r2SCAN predicts that IrPbCsH6 [P3m1] has an energy of formation of -0.2 eV/atom.
HSE06 predicts that ordered ZnS0.2Te0.8 [I-4] has a calculated smallest direct gap of 2.229 eV, a hole mass (harmonic mean over directions) of 0.276 m_e, a shear modulus (Hill average) of 25.95 GPa, a Young's modulus (Hill average) of 66.71 GPa, an elastic constant C11 of 80.90 GPa and an elastic constant C12 of 34.02 GPa.
SCAN gives Cd2Al2Se3Te2 [P-3m1] a hole mass (harmonic mean over directions) of 0.690 m_e.
HSE06 predicts that Mo3RuN4 [P-3m1] has a density of states within about 0.2 eV of the Fermi level of 0.511 states/eV per atom.